DFT results

a-Al2O3 (7.2 OH/nm²), O atom (bonded to C, and to Al of the surface) of intact adsorbed MeCHO, coverage 0.90 per nm² by PBEsol ΔSCF on r2SCAN+rVV10 geometries (remark: not checked against measurements; one small patch, and a learned potential made the glass; the surface is metastable, as it has a lower form; at best metastable, as a reacted form is lower; less sure, as electrons probably drifted into a level that the hole pulls down) → core-level O 1s binding-energy shift (relative to O bonded to C in gaseous MeCHO) 0.18 eV
0.25 ML O(hcp)/Ru(0001)-(2×2), O atom (in OS; bonded to S, and to Ru of the surface) of reacted SOCl2 (split into OS (on Ru) and 2 × Cl (on Ru)), coverage 0.99 per nm² by PBEsol ΔSCF on r2SCAN+rVV10 geometries (remark: not checked against measurements; other products may be lower) → O 1s CLS vs. S-bonded O in gas-phase SOCl2 (WF of the adsorbate-free surface added) -3.75 eV